Computed values

| compound | system | method | remark | static permittivity perpendicular to c (at fixed strain) | static permittivity along c (at fixed strain) |
|---|---|---|---|---|---|
| wurtzite AlN with Mg on 16.7% of the cation sites and Zr on 16.7% of the cation sites | (0001) film at +3% biaxial strain, one quasi-random Al32Mg8Zr8N48 cell | DFT (PBEsol) | not checked against measurements | 10.49 | 16.97 |
| wurtzite-structure GaN containing 12.5 at.% magnesium and 12.5 at.% titanium relative to total cations | zero external stress, random alloy modelled by one Ga36Mg6Ti6N48 SQS | DFT (r2SCAN) | not checked against measurements | 10.60 | 12.35 |
| yttrium-doped wurtzite GaN (8.33% of cation sites) | (0001) film, biaxial strain ε = 0%, one quasi-random cation arrangement in a Ga44Y4N48 cell | DFT (r2SCAN) | not checked against measurements | 10.19 | 11.67 |
| wurtzite AlN with O on 6.25% of the anion sites and compensating vacancies on 2.08% of the cation sites | (0001) film at -3% biaxial strain, Al47N45O3 cell | DFT (r2SCAN) | not checked against measurements | 7.20 | 8.65 |
| wurtzite-structure GaN containing 4.17 at.% zinc and 2.08 at.% niobium relative to total cations | zero external stress, random alloy modelled by one Ga45Zn2NbN48 SQS | DFT (PBEsol) | not checked against measurements | 10.58 | 11.90 |
| wurtzite-structure AlN containing 8.33 at.% boron and 8.33 at.% lutetium relative to total cations | zero external stress, random alloy modelled by one Al40B4Lu4N48 SQS | DFT (PBEsol) | - | 9.40 | 11.09 |
| boron-doped wurtzite AlN (8.33% of cation sites) | (0001) film, biaxial strain ε = +2%, one quasi-random cation arrangement in an Al44B4N48 cell | r²SCAN+rVV10 | not checked against measurements | 8.69 | 9.93 |
| yttrium-doped wurtzite AlN (16.7% of cation sites) | (0001) film, biaxial strain ε = -2%, one quasi-random cation arrangement in an Al40Y8N48 cell | DFT (r2SCAN) | not checked against measurements | 8.99 | 10.84 |
| wurtzite GaN with Zn on 8.33% of the cation sites and Ti on 8.33% of the cation sites | stress-free, one quasi-random Ga40Zn4Ti4N48 cell | hybrid DFT (HSE06) | not checked against measurements | 10.11 | 11.96 |
| gallium-doped wurtzite Al0.75Sc0.25N (8.33% of cation sites) | (0001) film, biaxial strain ε = 0%, one quasi-random cation arrangement in an Al32Sc12Ga4N48 cell | DFT (LDA) | not checked against measurements | 9.54 | 12.51 |
| scandium-doped wurtzite GaN (41.7% of cation sites) | (0001) film, biaxial strain ε = +1%, one quasi-random cation arrangement in a Ga28Sc20N48 cell | DFT (r2SCAN) | not checked against measurements | 11.15 | 14.67 |
| scandium-doped wurtzite AlN (33.3% of cation sites) | (0001) film, biaxial strain ε = -1%, one quasi-random cation arrangement in an Al32Sc16N48 cell | DFT (LDA) | not checked against measurements | 9.69 | 12.89 |
| wurtzite AlN with Er on 8.33% of the cation sites | stress-free, one quasi-random Al44Er4N48 cell | r²SCAN+rVV10 | - | 8.32 | 10.09 |
| wurtzite ZnO with Si on 2.08% of the cation sites and compensating vacancies on 2.08% of the cation sites | stress-free, one quasi-random Zn46SiO48 cell | DFT (LDA) | not checked against measurements | 9.54 | 10.38 |
| erbium-doped wurtzite AlN (16.7% of cation sites) | zero external stress, random alloy modelled by one Al40Er8N48 SQS | r²SCAN+rVV10 | - | 8.87 | 11.01 |
| wurtzite Ga0.75Sc0.25N with Lu on 16.7% of the cation sites | stress-free, one quasi-random Ga28Sc12Lu8N48 cell | r²SCAN+rVV10 | not checked against measurements | 10.83 | 14.56 |